First-principles data

Calculations on the (001) surface of moganite (SiO2) (C2/c) (13.7 Å film) with WC yield a VBM depth below vacuum of 6.8 eV. As measured, SiO2 (amorphous) has an ionisation energy of 9.4 eV.
Calculations on Na<sub>4</sub>TiSnO<sub>6</sub> (C2, monoclinic) with WC (remark: doubtful: it includes the strain energy of another functional's geometry) yield a formation energy per atom of -2.1 eV per atom.
With PET-OMAD-S (machine-learned potential), we obtain for MoGeSi (I4mm) a formation energy per atom of -0.4 eV per atom.
Calculations on the (100) facet of YSc<sub>2</sub>In<sub>2</sub>N<sub>5</sub> (C2/m, monoclinic) (film thickness 4.7 Å) with PBE yield an avg. NN distance r<sub>NN</sub> of 2.156 Å, a film thickness (nucleus to nucleus) of 3.585 Å and a minimum distance between any two atoms of 2.042 Å.
Calculations on cesium zirconium iodide (Cs<sub>2</sub>ZrI<sub>6</sub>) (Fm-3m, cubic) with WC (remark: doubtful: it includes the strain energy of another functional's geometry) yield a formation energy per atom of -1.5 eV per atom.
Calculations on a neutral W-on-Mo antisite (W<sub>Mo</sub>) (site 1 of 2) in ordered W<sub>0.25</sub>Mo<sub>0.75</sub>Te<sub>2</sub> (Imm2, orthorhombic) (24-atom supercell, elemental reference states) with rev-vdW-DF2 yield a defect formation enthalpy ΔH<sub>f</sub> of 0.6 eV.
With PET-OMat-S (machine-learned potential), we obtain for Sr<sub>7</sub>Mg (P-6m2, hexagonal) a mean atomic volume of 50 Å3/atom.
With r²SCAN, we obtain for a neutral As-site vacancy (V<sub>As</sub>) in chalcopyrite MgSnAs<sub>2</sub> (32-atom host supercell) a maximum atom-resolved spin moment of 0.119 Bohr magnetons.
Calculations on HgSnCO (R3m, rhombohedral) with r²SCAN (remark: doubtful: it includes the strain energy of another functional's geometry) yield a formation energy per atom of 0.1 eV per atom.
With PET-OMat-S (machine-learned potential), we obtain for Nb2GeS (Imm2) a G<sub>VRH</sub> of 78.28 GPa, a VRH Young's modulus of 202.2 GPa, a Poisson's ratio (Voigt–Reuss–Hill average) of 0.292, a polycrystalline P-wave velocity of 6.103 km/s, a transverse elastic wave velocity in the polycrystal of 3.309 km/s and an elastic-constant Debye temperature T<sub>D</sub> of 428.6 K.
Calculations on Zr<sub>2</sub>Ti<sub>3</sub>MoN<sub>6</sub> (Cm, monoclinic) with r²SCAN yield a formation energy per atom of -1.6 eV per atom.
Calculations on the (110) facet of bcc indium (film thickness 8.1 Å) with PBE (remark: doubtful) yield a density of states within about 0.2 eV of the Fermi energy of 0.545 states/eV per atom.